Task: estimate the r2SCAN result for Mg2InGa8 (P4/mmm, No. 123).
Answer: imaginary dielectric function ε_2 (interband only) at 3 eV 8.7 and imaginary dielectric function ε_2 (interband only) at 5 eV 1.9

Q: What does r2SCAN give for ScNiSb (P63/mmc, No. 194)?
A: The imaginary dielectric function ε_2 (interband only) at 3 eV is 9.7 and the imaginary dielectric function ε_2 (interband only) at 5 eV is 8.6.

Q: What does r2SCAN give for Ti4GaGe7 (I-4m2, No. 119)?
A: The imaginary dielectric function ε_2 (interband only) at 3 eV is 23 and the imaginary dielectric function ε_2 (interband only) at 5 eV is 15.

Q: What does r2SCAN give for Zr2Be2Tl (Cmmm)?
A: The imaginary dielectric function ε_2 (interband only) at 3 eV is 14 and the imaginary dielectric function ε_2 (interband only) at 5 eV is 9.5.

Q: What does r2SCAN give for SrTa2Ir2 (I4/mmm)?
A: The imaginary dielectric function ε_2 (interband only) at 3 eV is 11 and the imaginary dielectric function ε_2 (interband only) at 5 eV is 11.

Task: estimate the r2SCAN result for Y4RuGa12 (Im-3m).
Answer: imaginary dielectric function ε_2 (interband only) at 3 eV 16 and imaginary dielectric function ε_2 (interband only) at 5 eV 9.2

Task: estimate the r2SCAN result for Sc6GeTe3S2 (C2/m, No. 12).
Answer: imaginary dielectric function ε_2 (interband only) at 0.5 eV 31, imaginary dielectric function ε_2 (interband only) at 0.75 eV 8.8, imaginary dielectric function ε_2 (interband only) at 1 eV 4.3, imaginary dielectric function ε_2 (interband only) at 1.25 eV 6.0, imaginary dielectric function ε_2 (interband only) at 1.5 eV 13 and imaginary dielectric function ε_2 (interband only) at 2 eV 11

Task: estimate the r2SCAN result for ZrTi6Mo2 (P-3m1, No. 164).
Answer: imaginary dielectric function ε_2 (interband only) at 3 eV 18 and imaginary dielectric function ε_2 (interband only) at 5 eV 9.7

Q: What does r2SCAN give for Ni3Ir (P63/mmc, No. 194)?
A: The imaginary dielectric function ε_2 (interband only) at 3 eV is 15 and the imaginary dielectric function ε_2 (interband only) at 5 eV is 5.4.

Q: What does r2SCAN give for Hf8Pd3Zn (P4/mmm, No. 123)?
A: The imaginary dielectric function ε_2 (interband only) at 0.5 eV is 53, the imaginary dielectric function ε_2 (interband only) at 0.75 eV is 33, the imaginary dielectric function ε_2 (interband only) at 1 eV is 26, the imaginary dielectric function ε_2 (interband only) at 1.25 eV is 26, the imaginary dielectric function ε_2 (interband only) at 1.5 eV is 23 and the imaginary dielectric function ε_2 (interband only) at 2 eV is 24.

Q: What does r2SCAN give for CuZnGa (Pnma, No. 62)?
A: The imaginary dielectric function ε_2 (interband only) at 3 eV is 14 and the imaginary dielectric function ε_2 (interband only) at 5 eV is 5.2.

Task: estimate the r2SCAN result for Sc4GaC2Bi (P-6m2, No. 187).
Answer: imaginary dielectric function ε_2 (interband only) at 3 eV 7.9 and imaginary dielectric function ε_2 (interband only) at 5 eV 8.0

Q: What does r2SCAN give for HfCuZn2 (F-43m, No. 216)?
A: The imaginary dielectric function ε_2 (interband only) at 0.5 eV is 1.3, the imaginary dielectric function ε_2 (interband only) at 0.75 eV is 5.4, the imaginary dielectric function ε_2 (interband only) at 1 eV is 8.9, the imaginary dielectric function ε_2 (interband only) at 1.25 eV is 13, the imaginary dielectric function ε_2 (interband only) at 1.5 eV is 19 and the imaginary dielectric function ε_2 (interband only) at 2 eV is 19.

Task: estimate the r2SCAN result for SrPd4Si12 (Im-3, No. 204).
Answer: imaginary dielectric function ε_2 (interband only) at 0.5 eV 131, imaginary dielectric function ε_2 (interband only) at 0.75 eV 68, imaginary dielectric function ε_2 (interband only) at 1 eV 44, imaginary dielectric function ε_2 (interband only) at 1.25 eV 32, imaginary dielectric function ε_2 (interband only) at 1.5 eV 21 and imaginary dielectric function ε_2 (interband only) at 2 eV 21

Task: estimate the r2SCAN result for TaNb2Mo (I4/mmm).
Answer: imaginary dielectric function ε_2 (interband only) at 3 eV 20 and imaginary dielectric function ε_2 (interband only) at 5 eV 20

Q: What does r2SCAN give for NiCu3Zn4 (P4/mmm, No. 123)?
A: The imaginary dielectric function ε_2 (interband only) at 3 eV is 11 and the imaginary dielectric function ε_2 (interband only) at 5 eV is 6.2.

Task: estimate the r2SCAN+rVV10 result for Sr2ZnAs (Amm2, No. 38).
Answer: imaginary dielectric function ε_2 (interband only) at 3 eV 8.3 and imaginary dielectric function ε_2 (interband only) at 5 eV 5.7

Task: estimate the r2SCAN result for La2AgZn2 (C2/m, No. 12).
Answer: imaginary dielectric function ε_2 (interband only) at 3 eV 7.1 and imaginary dielectric function ε_2 (interband only) at 5 eV 4.8

Q: What does r2SCAN give for La2RuCu2 (C2/m, No. 12)?
A: The imaginary dielectric function ε_2 (interband only) at 3 eV is 14 and the imaginary dielectric function ε_2 (interband only) at 5 eV is 5.9.

Q: What does r2SCAN give for Sr2Pd4AsP3 (P-4m2, No. 115)?
A: The imaginary dielectric function ε_2 (interband only) at 3 eV is 3.6 and the imaginary dielectric function ε_2 (interband only) at 5 eV is 6.2.

Task: estimate the r2SCAN result for Y3Zn4Ge4 (Immm).
Answer: imaginary dielectric function ε_2 (interband only) at 3 eV 18 and imaginary dielectric function ε_2 (interband only) at 5 eV 9.8

Task: estimate the r2SCAN result for Pd6GaAl2 (P42/mnm, No. 136).
Answer: imaginary dielectric function ε_2 (interband only) at 0.5 eV 95, imaginary dielectric function ε_2 (interband only) at 0.75 eV 57, imaginary dielectric function ε_2 (interband only) at 1 eV 28, imaginary dielectric function ε_2 (interband only) at 1.25 eV 17, imaginary dielectric function ε_2 (interband only) at 1.5 eV 13 and imaginary dielectric function ε_2 (interband only) at 2 eV 11

Q: What does r2SCAN give for RhZnAl4 (I41/amd)?
A: The imaginary dielectric function ε_2 (interband only) at 3 eV is 16 and the imaginary dielectric function ε_2 (interband only) at 5 eV is 5.7.

Task: estimate the r2SCAN+rVV10 result for Ba2IrPtN (P4/mmm, No. 123).
Answer: imaginary dielectric function ε_2 (interband only) at 0.5 eV 6.0, imaginary dielectric function ε_2 (interband only) at 0.75 eV 6.9, imaginary dielectric function ε_2 (interband only) at 1 eV 14, imaginary dielectric function ε_2 (interband only) at 1.25 eV 14, imaginary dielectric function ε_2 (interband only) at 1.5 eV 13 and imaginary dielectric function ε_2 (interband only) at 2 eV 12

Task: estimate the r2SCAN result for YIrAl2 (Cmcm, No. 63).
Answer: imaginary dielectric function ε_2 (interband only) at 0.5 eV 47, imaginary dielectric function ε_2 (interband only) at 0.75 eV 28, imaginary dielectric function ε_2 (interband only) at 1 eV 26, imaginary dielectric function ε_2 (interband only) at 1.25 eV 24, imaginary dielectric function ε_2 (interband only) at 1.5 eV 19 and imaginary dielectric function ε_2 (interband only) at 2 eV 18

Task: estimate the r2SCAN result for Mg3Ir2PtIn3 (P-62m, No. 189).
Answer: imaginary dielectric function ε_2 (interband only) at 0.5 eV 79, imaginary dielectric function ε_2 (interband only) at 0.75 eV 61, imaginary dielectric function ε_2 (interband only) at 1 eV 36, imaginary dielectric function ε_2 (interband only) at 1.25 eV 30, imaginary dielectric function ε_2 (interband only) at 1.5 eV 17 and imaginary dielectric function ε_2 (interband only) at 2 eV 11

Task: estimate the r2SCAN result for ScRhPdPt (Pmmm, No. 47).
Answer: imaginary dielectric function ε_2 (interband only) at 3 eV 19 and imaginary dielectric function ε_2 (interband only) at 5 eV 8.2

Q: What does r2SCAN give for La4Ni3Cu (Pmm2, No. 25)?
A: The imaginary dielectric function ε_2 (interband only) at 3 eV is 13 and the imaginary dielectric function ε_2 (interband only) at 5 eV is 5.7.

Task: estimate the r2SCAN result for TiAl5 (P6322, No. 182).
Answer: imaginary dielectric function ε_2 (interband only) at 0.5 eV 107, imaginary dielectric function ε_2 (interband only) at 0.75 eV 69, imaginary dielectric function ε_2 (interband only) at 1 eV 48, imaginary dielectric function ε_2 (interband only) at 1.25 eV 47, imaginary dielectric function ε_2 (interband only) at 1.5 eV 38 and imaginary dielectric function ε_2 (interband only) at 2 eV 28

Task: estimate the r2SCAN result for Rh4IrPt4 (I4/mmm, No. 139).
Answer: imaginary dielectric function ε_2 (interband only) at 3 eV 14 and imaginary dielectric function ε_2 (interband only) at 5 eV 4.0

Q: What does r2SCAN give for BaCaPt2Sn4 (Amm2, No. 38)?
A: The imaginary dielectric function ε_2 (interband only) at 0.5 eV is 31, the imaginary dielectric function ε_2 (interband only) at 0.75 eV is 31, the imaginary dielectric function ε_2 (interband only) at 1 eV is 21, the imaginary dielectric function ε_2 (interband only) at 1.25 eV is 15, the imaginary dielectric function ε_2 (interband only) at 1.5 eV is 14 and the imaginary dielectric function ε_2 (interband only) at 2 eV is 14.

Q: What does r2SCAN+rVV10 give for PtTe (R-3m, No. 166)?
A: The imaginary dielectric function ε_2 (interband only) at 3 eV is 9.5 and the imaginary dielectric function ε_2 (interband only) at 5 eV is 7.1.